{"formula": "Si3N4 capped with SiO2", "case": "Si atom (bonded to 1 O at 1.61 Å, 2 N at 1.67 to 1.81 Å and 1 Br at 2.19 Å; bonded to the added Br; 0.7 Å into the amorphous Si3N4 from the interface) at a Si dangling bond (backed by two N and one O) with added Br (charge 0; 0.2 Å into the amorphous SiO2 from the interface) in a stack", "xc": "HSE06", "remark": "one small model of the interface", "IAO partial charge on Si in the ground state [e]": 1.43}
{"formula": "strained Si pseudomorphic on Si0.75Ge0.25(001)", "case": "Si atom (bonded to 1 H at 1.60 Å, 2 Si at 2.34 Å and 1 Ge at 2.38 Å; bonded to the added H; 7.3 Å into the Si0.75Ge0.25 from the interface) at interstitial H (charge +1; 8.2 Å into the Si0.75Ge0.25 from the interface) in a stack", "xc": "HSE06", "remark": "one small model of the interface", "IAO partial charge on Si in the ground state [e]": 0.24}
{"formula": "SiO2 on the {0001} faces of 4H-SiC", "case": "Si atom (bonded to 3 O at 1.61 to 1.81 Å and 1 Si at 2.59 Å; 2.2 Å from the defect's centre; 2.0 Å into the amorphous SiO2 from the interface at the Si face (0001) of 4H-SiC) at an O vacancy with added 2 H (charge +2; 1.2 Å into the amorphous SiO2 from the interface at the Si face (0001) of 4H-SiC) in a stack", "xc": "HSE06", "remark": "one small model of the interface; the passivant doesn't stay bonded at the defect", "IAO partial charge on Si in the ground state [e]": 1.36}
{"formula": "coherently strained Si0.5Ge0.5 on (001) silicon", "case": "Si atom (bonded to 3 Si at 2.34 to 2.48 Å; 2.0 Å from the defect's centre; 7.7 Å into the Si0.5Ge0.5 from the other interface) at a Ge vacancy (charge 0; 7.8 Å into the Si0.5Ge0.5 from the interface) in a stack", "xc": "HSE06", "remark": "one small model of the interface", "IAO partial charge on Si in the ground state [e]": -0.02}
{"formula": "SiO2-covered Si(001)", "case": "Si atom (bonded to 1 C at 1.86 Å and 3 Si at 2.33 to 2.40 Å; bonded to the added C; 0.7 Å into the Si from the interface) at a Si dangling bond (backed by three Si, a model of the Pb1 centre) with added CH3 (charge 0; 0.5 Å into the amorphous SiO2 from the interface) in a stack", "xc": "HSE06", "remark": "one small model of the interface", "IAO partial charge on Si in the ground state [e]": 0.21}
{"formula": "amorphous ZrO2 film on amorphous SiO2", "case": "Si atom (bonded to 3 O at 1.54 to 1.56 Å; 2.2 Å from the defect's centre; 3.6 Å into the amorphous SiO2 from the interface) at an O vacancy (charge +2; 3.1 Å into the amorphous SiO2 from the interface) in a stack", "xc": "HSE06", "remark": "one small model of the interface", "IAO partial charge on Si in the ground state [e]": 1.94}
{"formula": "HfO2 on Si(001)", "case": "Si atom (bonded to 1 B at 2.04 Å and 3 Si at 2.35 to 2.37 Å; bonded to the added B; 1.8 Å into the Si from the interface) at a Si dangling bond (backed by two Si and one O) with B in place of the Si (charge 0; 1.1 Å into the Si from the interface) in a stack", "xc": "HSE06", "remark": "one small model of the interface", "IAO partial charge on Si in the ground state [e]": -0.01}
{"formula": "Si3N4/GaN (polar faces)", "case": "Si atom (bonded to 4 N at 1.70 to 1.78 Å; 3.4 Å from the defect's centre; 3.2 Å into the amorphous Si3N4 from the interface at the N face (000-1) of GaN) at an N vacancy (charge +1; 4.0 Å into the amorphous Si3N4 from the interface at the N face (000-1) of GaN) in a stack", "xc": "HSE06", "remark": "one small model of the interface", "IAO partial charge on Si in the ground state [e]": 1.45}
{"formula": "layer of (100)-oriented o-Hf0.5Zr0.5O2 with an amorphous SiO2 underlayer", "case": "Si atom (bonded to 4 O at 1.60 to 1.65 Å; 3.0 Å from the defect's centre; 1.0 Å into the amorphous SiO2 from the interface) at an O vacancy with 2 La in place of Hf and Zr beside it (charge 0; 0.8 Å into the orthorhombic Hf0.5Zr0.5O2 from the interface) in a stack", "xc": "HSE06", "remark": "one small model of the interface; the alloy is an ordered stand-in; includes a wider rearrangement of the stack; atoms move off their sites", "IAO partial charge on Si in the ground state [e]": 1.75}
{"formula": "SiO2/Si0.75Ge0.25(001) strained to Si", "case": "Si atom (bonded to 1 H at 1.48 Å, 2 O at 1.64 to 1.65 Å and 1 Si at 2.31 Å; bonded to the added H; 0.2 Å into the Si0.75Ge0.25 from the interface) at interstitial H (charge 0; spin moment 1 μB; 0.6 Å into the amorphous SiO2 from the interface) in a stack", "xc": "HSE06", "remark": "one small model of the interface; the alloy is an ordered stand-in; includes a wider rearrangement of the stack", "IAO partial charge on Si in the ground state [e]": 1.13}
{"formula": "Si4O5N2-covered Si(001)", "case": "Si atom (bonded to 1 H at 1.49 Å and 3 Si at 2.29 to 2.34 Å; bonded to the added H; 0.9 Å into the Si from the interface) at interstitial H (charge -1; 1.0 Å into the Si from the interface) in a stack", "xc": "HSE06", "remark": "one small model of the interface; a bond of the stack has broken", "IAO partial charge on Si in the ground state [e]": 0.01}